First-principles data

At the r2SCAN level, a regular Si-Si bond with added NH near the interface of SiO2 on Si0.75Ge0.25(001) strained to Si (1.6 Å into the Si0.75Ge0.25 from interface 1) (remark: one site in one model; this method missed its lab check) shows a nitrogen-hydrogen bond length, charge state 0 of 1.014 Å, a harmonic N-H stretch wavenumber, charge state 0 of 3507 cm-1, an anharmonic ν(N-H), q = 0 of 3356 cm-1, a harmonic N-D stretch wavenumber at charge state 0 of 2563 cm-1 and an anharmonic N-D LVM wavenumber, q = 0 of 2482 cm-1.
At the r2SCAN level, a Ge dangling bond (backed by two Si and one Ge) with added NH2 near the interface of SiO2 on relaxed Si0.5Ge0.5(001) (0.9 Å into the Si0.5Ge0.5 from interface 1) (remark: one site in one model; this method missed its lab check) shows a nitrogen-hydrogen bond length, charge state 0 of 1.013 Å, a harmonic N-H stretch wavenumber, charge state 0 of 3547 cm-1, an anharmonic ν(N-H), q = 0 of 3405 cm-1, a harmonic N-D stretch wavenumber at charge state 0 of 2592 cm-1 and an anharmonic N-D LVM wavenumber, q = 0 of 2515 cm-1.
According to r2SCAN, a Ga dangling bond (backed by three N) with added NH2 near the interface of Al2O3 on Al0.25Ga0.75N(0001) (0.8 Å into the Al0.25Ga0.75N from interface 1, the Ga face, (0001), of Al0.25Ga0.75N against Al2O3) (remark: one site in one model; the passivant also bonds to other atoms; its depth differs with its charge; this method missed its lab check) has a nitrogen-hydrogen bond length, charge state 0 of 1.020 Å, a harmonic N-H stretch wavenumber, charge state 0 of 3433 cm-1, an anharmonic ν(N-H), q = 0 of 3283 cm-1, a harmonic N-D stretch wavenumber at charge state 0 of 2509 cm-1 and an anharmonic N-D LVM wavenumber, q = 0 of 2428 cm-1.